corundum (aluminum oxide), interstitial Ni (Ni_i), net spin 1 μB at charge -1 and 0 μB at charge -2 by DD-r2SCAN + one-dimensional multiphonon theory with HSE06 coupling (remark: one charge is never the lowest (negative U); one vibration describes it poorly; the carrier changes its orbital on the way; such values missed their lab check badly, and real capture can be far faster) -> direct multiphonon electron capture cross-section at 300 K, charge state -1 2.6e-15 cm²
HfZrO4 (space group Pc), Sc on Hf's site next to a vacancy of O, on the O site with 2 Hf + 2 Zr neighbours at a mean 2.19 Å, net spin 1 μB at charge -2 and 0 μB at charge -3, in a metastable form at charge -3 by HISS + one-dimensional multiphonon theory with HSE06 coupling (remark: the pair isn't bound at some charges; such values missed their lab check badly, and real capture can be far faster) -> direct multiphonon electron capture cross-section at 300 K, charge state -2 1.1e-19 cm²
alpha-quartz SiO2 (space group P3221), C on O's site next to a vacancy of O, net spin 0 μB at charge +2 and 1 μB at charge +1 by HSE06 + one-dimensional multiphonon theory (remark: an unsure charge correction; the repulsion is overstated; such values missed their lab check badly, and real capture can be far faster) -> direct multiphonon hole capture cross-section at 300 K, charge state +1 1.7e-24 cm², direct multiphonon hole capture cross-section at 450 K, charge state +1 3.2e-23 cm², direct multiphonon hole capture coefficient at 300 K for the defect in charge state +1 9.8e-18 cm³/s
hexagonal lanthana, Si-for-La substitution (SiLa), net spin 1 μB at charge 0 and 0 μB at charge -1, in a metastable form at charge 0 by HSE06 + one-dimensional multiphonon theory (remark: one charge is never the lowest (negative U); depends on where the coupling is taken; such values missed their lab check badly, and real capture can be far faster) -> direct multiphonon electron capture cross-section at 300 K, charge state 0 4.5e-16 cm², direct multiphonon electron capture cross-section at 150 K, charge state 0 5.3e-16 cm², direct multiphonon electron capture cross-section at 450 K, charge state 0 4e-16 cm², direct multiphonon rate coefficient for electron capture at T = 300 K into the defect with initial charge q = 0 5.2e-09 cm³/s, thermal activation energy of σ_n near 300 K, electron capture at q = 0 -0.01 eV
anatase (titania), Zn-for-Ti substitution (ZnTi), net spin 1 μB at charge -1 and 0 μB at charge -2 by HSE06 + one-dimensional multiphonon theory (remark: one charge is never the lowest (negative U); the host also self-traps holes; from an extrapolated curve; near or past the s-wave limit, so it only shows fast capture; such values missed their lab check badly, and real capture can be far faster) -> direct multiphonon hole capture cross-section at 300 K, charge state -2 5.4e-14 cm², direct multiphonon hole capture cross-section at 150 K, charge state -2 1.1e-13 cm², direct multiphonon hole capture cross-section at 450 K, charge state -2 3.5e-14 cm², direct multiphonon hole capture coefficient at 300 K for the defect in charge state -2 5.2e-07 cm³/s, activation energy of the hole capture cross section near 300 K for charge state -2 -0.03 eV
bixbyite In2O3 (space group Ia-3), interstitial F next to interstitial H, net spin 1 μB at charge +1 and 0 μB at charge 0 by HISS + one-dimensional multiphonon theory with HSE06 coupling (remark: the host also self-traps holes; from an extrapolated curve; such values missed their lab check badly, and real capture can be far faster) -> direct multiphonon hole capture cross-section at 300 K, charge state 0 2.4e-15 cm²
bixbyite yttria, F-for-O substitution (FO), net spin 1 μB at charge 0 and 0 μB at charge -1, in a metastable form at charge 0 by HSE06 + one-dimensional multiphonon theory (remark: it has rearranged away from the named sites; such values missed their lab check badly, and real capture can be far faster) -> direct multiphonon electron capture cross-section at 300 K, charge state 0 6.6e-14 cm², direct multiphonon electron capture cross-section at 150 K, charge state 0 9.1e-14 cm², direct multiphonon electron capture cross-section at 450 K, charge state 0 5.3e-14 cm², direct multiphonon rate coefficient for electron capture at T = 300 K into the defect with initial charge q = 0 1.1e-06 cm³/s, thermal activation energy of σ_n near 300 K, electron capture at q = 0 -0.01 eV
IGZO (InGaZnO4) (space group P2/m), complex of interstitial F and an Al-for-Ga substitution (F_i–Al_Ga), with its cations ordered, net spin 2 μB at charge +1 and 1 μB at charge 0 by HSE06 + one-dimensional multiphonon theory (remark: the same atoms are lower as another defect; the carrier changes its orbital on the way; from an extrapolated curve; such values missed their lab check badly, and real capture can be far faster) -> direct multiphonon hole capture cross-section at 300 K, charge state 0 1.1e-17 cm², direct multiphonon hole capture cross-section at 150 K, charge state 0 1.2e-18 cm², direct multiphonon hole capture cross-section at 450 K, charge state 0 2.9e-17 cm², direct multiphonon hole capture coefficient at 300 K for the defect in charge state 0 9.1e-11 cm³/s, activation energy of the hole capture cross section near 300 K for charge state 0 0.07 eV
4H-silicon carbide, complex of a C vacancy and a vanadium-for-Si substitution, on the hexagonal site of C and the hexagonal site of Si, net spin 0 μB at charge -1 and 1 μB at charge -2, in a metastable form at charge -2 by r2SCAN + one-dimensional multiphonon theory with HSE06 coupling (remark: such values missed their lab check badly, and real capture can be far faster) -> direct multiphonon electron capture cross-section at 300 K, charge state -1 3.1e-17 cm²
rutile germania, Y-for-Ge substitution (YGe), net spin 2 μB at charge +1 and 1 μB at charge 0 by HSE06 + one-dimensional multiphonon theory (remark: the carrier changes its orbital on the way; from an extrapolated curve; such values missed their lab check badly, and real capture can be far faster) -> direct multiphonon hole capture cross-section at 300 K, charge state 0 7.9e-18 cm², direct multiphonon hole capture cross-section at 150 K, charge state 0 1.4e-19 cm², direct multiphonon hole capture cross-section at 450 K, charge state 0 5.3e-17 cm², direct multiphonon hole capture coefficient at 300 K for the defect in charge state 0 8.2e-11 cm³/s, activation energy of the hole capture cross section near 300 K for charge state 0 0.14 eV
2H-aluminum nitride, native Al interstitial (Al_i), net spin 1 μB at charge 0 and 0 μB at charge -1, in a metastable form at charge -1 by DD-r2SCAN + one-dimensional multiphonon theory with HSE06 coupling (remark: depends on where the coupling is taken; such values missed their lab check badly, and real capture can be far faster) -> direct multiphonon electron capture cross-section at 300 K, charge state 0 8.2e-18 cm²
α-calcium fluoride, interstitial H (H_i), net spin 0 μB at charge +1 and 1 μB at charge 0 by HISS + one-dimensional multiphonon theory with HSE06 coupling (remark: one charge is never the lowest (negative U); one vibration describes it poorly; from an extrapolated curve; other routes probably dominate; such values missed their lab check badly, and real capture can be far faster) -> direct multiphonon electron capture cross-section at 300 K, charge state +1 4.7e-22 cm²